DFT results

| Formula | Space group | Case | Functional | Remark | Energy of cleavage [J/m²] |
|---|---|---|---|---|---|
| molybdenum ditelluride | P6̄m2 | ultrathin sheet, 4-layer | r2SCAN+rVV10 | - | 0.3 |
| Hf₃Te₂ | I4/mmm | ultrathin sheet, 1 monolayer | r2SCAN+rVV10 | - | 0.5 |
| VSnS₄ | Pmn2₁ | ultrathin sheet, 2-layer | rVV10 | - | 0.4 |
| Pd₂S₃ | Pmmn | ultrathin sheet, 2-layer | r2SCAN+D3(BJ) | - | 0.3 |
| titanium trisulfide | Cmcm | ultrathin sheet, 1 monolayer | rVV10 | - | 0.4 |
| MnPtSe4 | C2/m | sheet, 2 layers | rVV10 | not the ground state | 0.5 |
| Mo₂S₃Se | Pmc2₁ | ultrathin sheet, 2-layer | HSE06+D3 | - | 0.4 |
| barium diselenite | C2/c | ultrathin sheet, 1 monolayer | r2SCAN+D3(BJ) | - | 0.4 |
| YbOBr | P4/nmm | sheet, 2 layers | sX-LDA | - | 0.1 |
| Li2SeI6 | R-3 | sheet, 1 layer | MACE-MPA-0+D3(BJ) (machine-learned potential) | - | 0.2 |
| SnI₂O₆F₂ | P2₁ | ultrathin sheet, 2-layer | r2SCAN+D3(BJ) | - | 0.4 |
| ZrTe | P4/nmm | sheet, 2 layers | PET-MAD-S 1.6+D3(BJ) (machine-learned potential) | - | 0.5 |
| CaThBr₆ | Pmma | ultrathin sheet, 1 monolayer | PET-OMat-S+D3(BJ) (machine-learned potential) | doubtful: a label or description may not fit the structure that was computed | 0.2 |
| niobium tetrafluoride | I4/mmm | ultrathin sheet, 2-layer | optPBE-vdW | - | 0.5 |
| Y₂GeCl₂ | R3̄m | ultrathin sheet, 2-layer | vdW-DF2 | - | 0.2 |
| ScAgP₂Se₆ | P3̄1c | ultrathin sheet, 3-layer | HSE06+D3 | - | 0.2 |